Computed values

| compound | symmetry | functional | result |
|---|---|---|---|
| HfZrO4 | P4/nbm | r2SCAN | mean Bader basin volume (Hf) 9.7 Å³; mean Bader basin volume (Zr) 9.8 Å³; mean Bader basin volume (O) 11.7 Å³ |
| C18H38N4O7 | C2 | r2SCAN+rVV10 | mean Bader basin volume (C) 7.5 Å³; mean Bader basin volume (H) 5.6 Å³; mean Bader basin volume (O) 17.1 Å³; mean Bader basin volume (N) 13.1 Å³ |
| AlY2CaN | P4/mmm | r2SCAN | mean Bader basin volume (Ca) 13.8 Å³; mean Bader basin volume (Y) 17.8 Å³; mean Bader basin volume (Al) 44.3 Å³; mean Bader basin volume (N) 16.7 Å³ |
| YbPd | Pm-3m | r2SCAN | mean Bader basin volume (Yb) 15.9 Å³; mean Bader basin volume (Pd) 25.8 Å³ |
| SrCa2Cu | P4/mmm | r2SCAN | mean Bader basin volume (Sr) 34.7 Å³; mean Bader basin volume (Ca) 22.7 Å³; mean Bader basin volume (Cu) 41.8 Å³ |
| VNi3Te2Se2 | Cmm2 | r2SCAN | mean Bader basin volume (Ni) 14.6 Å³; mean Bader basin volume (V) 10.6 Å³; mean Bader basin volume (Te) 32.3 Å³; mean Bader basin volume (Se) 26.9 Å³ |
| UPaRb2O6 | P4/mmm | r2SCAN | mean Bader basin volume (Rb) 22.4 Å³; mean Bader basin volume (Pa) 15.7 Å³; mean Bader basin volume (U) 15.4 Å³; mean Bader basin volume (O) 14.9 Å³ |
| AlMoGe | P3212 | r2SCAN | mean Bader basin volume (Mo) 19.2 Å³; mean Bader basin volume (Al) 7.6 Å³; mean Bader basin volume (Ge) 18.0 Å³ |
| Y2Se3 | C2/c | r2SCAN+rVV10 | mean Bader basin volume (Y) 15.1 Å³; mean Bader basin volume (Se) 37.2 Å³ |
| CdCaRbCl5 | C2/c | r2SCAN+rVV10 | mean Bader basin volume (Rb) 28.9 Å³; mean Bader basin volume (Ca) 13.1 Å³; mean Bader basin volume (Cd) 20.2 Å³; mean Bader basin volume (Cl) 35.9 Å³ |
| HfSbS | C2/m | r2SCAN | mean Bader basin volume (Hf) 14.1 Å³; mean Bader basin volume (Sb) 31.1 Å³; mean Bader basin volume (S) 25.6 Å³ |
| Sr3PuN4 | Fmm2 | r2SCAN | mean Bader basin volume (Sr) 17.7 Å³; mean Bader basin volume (Pu) 17.5 Å³; mean Bader basin volume (N) 17.4 Å³ |